DFT results

r²SCAN predicts that an O vacancy holding one H in amorphous InGaZnO4 of low density (4.75 g/cm³) (charge -1, with H bonded to Ga at 1.60 Å, In at 2.23 Å, and 2.79 Å from the nearest O) (remark: a learned potential made the glass; this method's wavenumbers just missed their lab check) has a frequency of the highest harmonic H mode of 1712 cm⁻¹ and a Bader net charge on hydrogen of -0.44 e.